Task: estimate the DFT-r2SCAN result for K3Cu2VCl9 [P-3m1].
Answer: mean spins with what they induce (V) 3 μB

Task: estimate the DFT-r2SCAN result for orthorhombic CoFeZr6 [Amm2].
Answer: mean spins with what they induce (Fe) 1.09 μB and mean spins with what they induce (Co) 0.57 μB

Q: What does r²SCAN+rVV10 give for KGdTe4 [P4/nbm]?
A: The mean spins with what they induce (Gd) is 7 μB.

Q: What does DFT-r2SCAN give for tetragonal AuCuHf [I4mm]?
A: The mean spins with what they induce (Hf) is 0.30 μB.

Q: What does DFT-r2SCAN give for orthorhombic TaPdBa4O8 [Cmmm]?
A: The mean spins with what they induce (Pd) is 0.85 μB.

Task: estimate the DFT-r2SCAN result for tetragonal AuSrF4 [I4/mcm].
Answer: mean spins with what they induce (Au) 1 μB

Task: estimate the r²SCAN+U result for LaYTi2O6 [Pmc21].
Answer: mean spins with what they induce (Ti) 1 μB

Q: What does DFT-r2SCAN give for monoclinic IrBa2Rb2O6 [C2/m]?
A: The mean spins with what they induce (Ir) is 3 μB.

Task: estimate the DFT-r2SCAN result for orthorhombic VNbB4 [Immm].
Answer: mean spins with what they induce (V) 0.67 μB

Q: What does DFT-r2SCAN give for Y3IrO7 [P21/m]?
A: The mean spins with what they induce (Ir) is 2 μB.

Task: estimate the r²SCAN+rVV10 result for Tl2TcCl4F2 [C2/m].
Answer: mean spins with what they induce (Tc) 3 μB

Task: estimate the r²SCAN+U result for HfWO4 [Cmmm].
Answer: mean spins with what they induce (W) 2 μB

Q: What does DFT-r2SCAN give for hexagonal CrAgS2 [P6_3/mmc]?
A: The mean spins with what they induce (Cr) is 3 μB.

Task: estimate the DFT-r2SCAN result for monoclinic CoCrY2Si2C [Cm].
Answer: mean spins with what they induce (Cr) 1.44 μB and mean spins with what they induce (Co) 0.35 μB

Q: What does DFT-r2SCAN give for rhombohedral Cu3Ni2 [R-3m]?
A: The mean spins with what they induce (Ni) is 0.34 μB.

Q: What does r²SCAN+U give for tetragonal V2CdO4 [I4_1/a]?
A: The mean spins with what they induce (V) is 2 μB.

Task: estimate the DFT-r2SCAN result for monoclinic OsNaO2F2 [P2_1/c].
Answer: mean spins with what they induce (Os) 1.89 μB

Q: What does r²SCAN+U give for hexagonal V3Zn2O8 [P6_3mc]?
A: The mean spins with what they induce (V) is 1 μB.

Task: estimate the r²SCAN+U result for cubic IrEuNaH6 [F-43m].
Answer: mean spins with what they induce (Eu) 7 μB

Q: What does DFT-r2SCAN give for NiCr2O4 [I41/amd]?
A: The mean spins with what they induce (Ni) is 1.88 μB and the mean spins with what they induce (Cr) is 2.89 μB.

Q: What does DFT-r2SCAN give for trigonal CsRuP2O8 [P-3]?
A: The mean spins with what they induce (Ru) is 3 μB.

Task: estimate the DFT-r2SCAN result for tetragonal CrLa2C2 [P4_2/mnm].
Answer: mean spins with what they induce (Cr) 0.93 μB

Task: estimate the DFT-r2SCAN result for orthorhombic TiCr2La2BaO9 [Cmmm].
Answer: mean spins with what they induce (Cr) 2.93 μB

Q: What does r²SCAN+U give for tetragonal V2Ni2SrO8 [I4_1cd]?
A: The mean spins with what they induce (Ni) is 2 μB.

Task: estimate the DFT-r2SCAN result for BaMnAsF [P4/nmm].
Answer: mean spins with what they induce (Mn) 4.58 μB

Task: estimate the r²SCAN+U result for BaCoF4 [Cc].
Answer: mean spins with what they induce (Co) 3 μB

Task: estimate the DFT-r2SCAN result for triclinic CoMgLa [P-1].
Answer: mean spins with what they induce (Co) 1.05 μB

Task: estimate the r²SCAN+U+rVV10 result for tetragonal CrIn4Cl6 [P4/mnc].
Answer: mean spins with what they induce (Cr) 4 μB

Q: What does DFT-r2SCAN give for Nd5Fe2B6 [R-3m]?
A: The mean spins with what they induce (Fe) is 1.24 μB.

Task: estimate the r²SCAN+U result for CsMnCr2O8 [P-1].
Answer: mean spins with what they induce (Mn) 4 μB

Task: estimate the DFT-r2SCAN result for trigonal Pt2CoO6 [P-31m].
Answer: mean spins with what they induce (Co) 4.99 μB

Task: estimate the DFT-r2SCAN result for YScIrO6 [P-31c].
Answer: mean spins with what they induce (Ir) 2.83 μB